First-principles data

When Bi2GeO5 (space group Cmc2_1) is calculated with HSE06 with spin-orbit coupling, the band gap with spin-orbit coupling in HSE06 is 3.48 eV, the spin splitting at the valence edge in HSE06 is 0.000 meV, the linear coefficient of the valence edge's spin splitting in HSE06 is 0.09 eV Å, the share of Rashba's pattern in the valence edge's spins in HSE06 is 69 %, the share of the valence edge's spins on one axis in HSE06 is 96 % and the overall share of the valence edge's spins on one axis in HSE06 is 96 %. In the lab, Bi2GeO5 (orthorhombic, Cmc21) shows an optical gap of 3.35 eV (powder, nanostructure, from absorption edge near 370 nm, nanosheet microflowers, UV-vis diffuse reflectance).